First-principles data

DFT (LDA) gives Ti-doped m-Hf0.75Zr0.25O2 (P21/c), 6.25 cat% Ti (stress-free, one quasi-random Hf23Zr7Ti2O64 cell) (remark: not checked against measurements) a ΔE relative to the polar Pca2_1 phase of -51.6 meV per formula unit.
rev-vdW-DF2 gives the band of the bend of OH bonded to Hf and Si (the higher in wavenumber of 2 such; one mode per cell) at the reacting site after the step B-O-H* + Hf(NMe2)4 → B-O-Hf(NMe2)3* + HNMe2 (earlier: BCl3 binds at O-H and loses Cl as HCl, then H2O replaces the grafted group's Cl with OH, releasing HCl (twice)) on α-cristobalite SiO2(101) with 4.9 single silanols per nm² (1.6 nm² cell) (remark: such values missed their lab check in r2SCAN+rVV10; the product may have lower forms) a harmonic vibrational frequency of 911 cm⁻¹.
r2SCAN+rVV10//rev-vdW-DF2 predicts that solid C9H20BN (SMILES [BH3-][N+]12CCCCC1CCCC2) (molecular crystal, space group Pnma, 4 formula units per primitive cell) (remark: the same calculation in rev-vdW-DF2 missed its lab check on differences between like compounds) has a static energy of sublimation ΔE_sub, phonons and molecular vibrations excluded of 99.5 kJ mol⁻¹ and a heat of sublimation at 298 K of 94.4 kJ mol⁻¹.
r2SCAN with half a core hole gives an O atom (neighbours Ga at 1.92 Å (which has 4 O), Ga at 1.96 Å (4 O), Ga at 1.97 Å (4 O), In at 2.45 Å (6 O); 2.22 Å from the defect) at an O vacancy (charge +2; the missing O was bonded to 1 In and 2 Ga; nearest metals Ga at 1.9 Å, Ga at 2.1 Å, In at 2.1 Å, In at 3.3 Å and Ga at 3.5 Å) in a-InGaZnO (In:Ga:Zn = 3:2:1) (1 eV broadening, energy scale calibrated to ZnO's measured peak) (remark: such values missed their lab check; a learned potential made the glass; includes a lasting rearrangement of the glass) an O K-edge onset energy (σ = 0.25 Mb) of 532.62 eV, a centre of gravity of the oxygen K-edge X-ray absorption spectrum over 528–548 eV of 538.92 eV, an O K-edge XAS peak position (1st of 4 peaks) of 534.8 eV, a position of the 2nd of 4 oxygen K-edge absorption peaks of 536.7 eV, an O K-edge absorption peak energy (3rd of 4 peaks) of 543.0 eV and an O K-edge XANES peak energy (peak 4 of 4) of 545.5 eV.
DFT (r2SCAN) predicts that an O atom (bonded to 1 In and 2 Zn; to 1 In and 3 Zn without the defect; 3.24 Å from the defect) at an O vacancy (charge 0; the missing O was bonded to 3 In and 1 Zn; nearest metals In at 2.2 Å, In at 2.3 Å, Zn at 2.4 Å, Zn at 3.2 Å and Zn at 3.2 Å) in a-InGaZnO (In:Ga:Zn = 2:1:3) (remark: not checked against measurements; a learned potential made the glass; it may ionize in a larger cell; includes a lasting rearrangement of the glass; with the core hole its sign may differ) has an initial-state O 1s core-level binding energy shift relative to the O average in the defect-free film of -0.39 eV and an O 1s BE shift (initial state only, same atom, defective minus pristine) of -0.25 eV.
ωB97M-V/C-PCM//B3LYP-D4 gives aq. HO2⁻ oxidation of SiH2(GeH3)-GeH3 (Si-Ge bond, cluster model for SiGe) (6 further explicit waters, etchant at 1 mol/L, multistep oxidation) (remark: this method missed its lab check; ωB97M-V's barriers for Ge and SiGe are far above those from measured etch rates) an activation free energy at 25 °C (largest rise from the reactants or any earlier minimum) of 50.3 kJ mol⁻¹ and a log10 of the reaction rate per bond in 1/s from the Eyring equation at 25 °C with 1 M etchant of 4.0.
r2SCAN with HSE06 band edges gives Pd incorporated on the Al sublattice in InAl3P4 in P-43m (an ordered alloy, in the growth that favours it most, with chemical potentials relative to the elements of -0.79 eV for Pd and -1.14 eV for Al) (remark: an unsure finite-size correction; not checked against measurements) an energy of formation for net charge -3 with the electron chemical potential at the VBM of 7.99 eV.
RPBE//r2SCAN+rVV10 gives the reaction La* + 3 Cl* + 2 H(Me2amd)(g) → La vacancy + LaCl(Me2amd)2(g) + 2 HCl(g) (Me2amd = N,N'-dimethylacetamidinate) at a top La atom (originally bonded to 8 Cl) on LaCl3(10-10) surface (1.96 nm² cell) (remark: r2SCAN+rVV10 missed its lab check on which materials etch) an overall reaction energy per removed atom of 3.23 eV.